Simulation summary

Task: estimate the DFT (PBEsol) result for the band of the symmetric C-H stretch of CH3 bonded to N (4 modes per cell) at the reacting site after the step O-H* + SiMe2(NMe2)2 → O-SiMe(NMe2)2* + CH4 on α-cristobalite SiO2(101) with 4.9 single silanols per nm² (1.6 nm² cell) (remark: such values missed their lab check in r2SCAN+rVV10; the product may have lower forms).
Answer: intensity-weighted mean harmonic frequency 2890 cm-1

Q: What does r²SCAN+rVV10 give for the band of the antisymmetric N-H stretch of hydrogen-bonded NH2 bonded to two Si (one mode per cell) at the reacting site after the step N-MoF5* + NH3 → N-MoF4(NH2)* + HF (earlier: MoF6 binds at N-H and loses F as HF; one surface proton had also moved) on β-Si3N4(0001) with 6.0 NH2/nm² and 6.0 NH/nm² (1.5 nm² cell) (remark: such values missed their lab check in r2SCAN+rVV10; the product may have lower forms)?
A: The harmonic normal-mode frequency is 3123 cm-1 and the harmonic freq. (deuterated, H → D) is 2297 cm-1.

Task: estimate the DFT (PBEsol) result for the band of the skeletal bend at Al bonded to six O (mixed with the Hf-O stretch of O bonded to two Al and Hf; Al-O stretch of O bonded to two Al and Hf; one mode per cell) at the reacting site before the step O-H* + O-HfCl3* → (O)2HfCl2* + HCl (earlier: HfCl4 binds at O-H and loses Cl as HCl) on hydroxyl-terminated α-Al2O3(0001) (15.3 μ-OH/nm²) (1.4 nm² cell) (remark: such values missed their lab check in r2SCAN+rVV10).
Answer: harmonic normal-mode frequency 736 cm-1

Task: estimate the r²SCAN+rVV10 result for the band of the antisymmetric Si-H stretch of SiH3 bonded to Ge (one mode per cell) at the reacting site after the step SiH4(g) → SiH3* + H* (at two bonded surface atoms (bare Ge and bare Ge)) on otherwise H-covered Si(110) (1.3 nm² cell) (remark: the product may have lower forms).
Answer: harmonic normal-mode frequency 2238 cm-1, anharmonic wavenumber estimated from a Morse potential 2161 cm-1 and harmonic freq. (deuterated, H → D) 1615 cm-1

Q: What does PBEsol at r²SCAN's lattice give for the point defect O_i in cubic In2O3 (charge +1, C1 symmetry, local vibrational mode: the only one, mainly a stretch of O-O) (remark: its lab check passed, but had no case like this)?
A: The mode frequency (harmonic) is 1000 cm-1.

Task: estimate the r²SCAN+rVV10 result for a gain peak (mostly the symmetric C-H stretch of CH3 bonded to Si) in the infrared difference spectrum (after less before, reacting groups only, field normal to the surface, 20 cm-1 line width) of the step O-H* + SiMe3(NMe2) → O-SiMe3* + HNMe2 on 4H-SiC(0001) with one Si–OH bond at every outermost Si atom (1.0 nm² cell) (remark: an idealized termination; the product may have lower forms).
Answer: harmonic normal-mode frequency 3020 cm-1

Q: What does DFT (PBEsol) give for the band of the O-H stretch of OH bonded to Ga (one mode per cell) at the reacting site after the step H2O(g) → OH* + H* (at an adatom and the nearest rest atom (bare Ga and bare Ga)) on clean GaN(0001)-2×2 with Ga adatoms (1.0 nm² cell) (remark: the product may have lower forms)?
A: The harmonic normal-mode frequency is 3626 cm-1.

Task: estimate the rev-vdW-DF2 result for the band of the Ge-H stretch of GeH bonded to three Ge (one mode per cell) at the reacting site before the step O-H* + MoO2Cl2 → O-MoO2Cl* + HCl on Ge(100)-(2×1) with coadsorbed OH and H (one pair per dimer, all OH along one edge of the dimer row) (1.3 nm² cell).
Answer: harmonic normal-mode frequency 1977 cm-1

Task: estimate the DFT (r2SCAN) result for a nearest-neighbor H_i–S_O pair in monoclinic Ga2O3 (charge +1, at a 3-fold site of O, C1 symmetry, local vibrational mode: the highest of 2, mainly a stretch of O-H) (remark: the structure may be metastable in r2SCAN; rough, as the stretch pulls hard on its neighbours).
Answer: mode frequency (harmonic) 3451 cm-1, harmonic wavenumber with deuterium substituted for the hydrogen atom of the defect 2510 cm-1 and ω_harm (¹⁶O→¹⁸O, one O at 0.98 Å from defect H) 3441 cm-1

Q: What does rev-vdW-DF2 give for the band of the bend of GeH bonded to Ge and two Si (2 modes per cell) at the reacting site after the step Si-H* + HfCl4 → Si-HfCl3* + HCl on Si0.5Ge0.5(100)-(2×1), with one H on each dimer atom (1.2 nm² cell) (remark: one random arrangement of the alloy; the product may have lower forms)?
A: The intensity-weighted mean harmonic frequency is 534 cm-1.

Task: estimate the ωB97X-D3(BJ) result for gaseous NH2Cl⁺ (doublet, cation of: chloroamine).
Answer: harmonic frequency ω_1 (of 6 modes, lowest first) 598 cm-1, harmonic frequency ω_2 (of 6 modes, lowest first) 1011 cm-1, harmonic frequency ω_3 (of 6 modes, lowest first) 1102 cm-1, harmonic frequency ω_4 (of 6 modes, lowest first) 1599 cm-1, harmonic frequency ω_5 (of 6 modes, lowest first) 3438 cm-1 and harmonic frequency ω_6 (of 6 modes, lowest first) 3575 cm-1

Q: What does HSE06 at r²SCAN's lattice give for a nearest-neighbor Zr_Hf–C_O pair in monoclinic HfO2 [No. 14] (charge +4, at a 3-fold site of O, C1 symmetry, local vibrational mode: the 3rd highest of 3) (remark: its lab check passed, but had no case like this; may lie within the host's longitudinal optical band)?
A: The mode frequency (harmonic) is 871 cm-1.

Q: What does PBEsol at r²SCAN's lattice give for a nearest-neighbor Si_Y–Al_Y pair in bixbyite Y2O3 (charge -1, C1 symmetry, local vibrational mode: the 2nd highest of 5 found about its light atoms) (remark: its lab check passed, but had no case like this; the structure may be metastable in r2SCAN)?
A: The mode frequency (harmonic) is 649 cm-1.

Task: estimate the PBEsol at r²SCAN's lattice result for the point defect H_i in zinc blende CdTe (charge +1, C3v symmetry, local vibrational mode: the 2nd highest of 2, a bend or wag of H across its bond to Te, 2-fold degenerate).
Answer: harmonic frequency calculated in the 64-atom host supercell with one k-point 341 cm-1

Task: estimate the ωB97X-D3(BJ) result for gaseous InClBr (name: bromochloroindium).
Answer: harmonic frequency ω_1 (of 3 modes, lowest first) 75 cm-1, harmonic frequency ω_2 (of 3 modes, lowest first) 250 cm-1 and harmonic frequency ω_3 (of 3 modes, lowest first) 357 cm-1

Task: estimate the PBEsol at r²SCAN's lattice result for a nearest-neighbor C_O–C_O pair in baddeleyite (ZrO2) (charge +2, at a 3-fold site of O, C1 symmetry, local vibrational mode: the only one, mainly a stretch of C-C) (remark: its lab check passed, but had no case like this; the structure may be metastable in r2SCAN).
Answer: mode frequency (harmonic) 1852 cm-1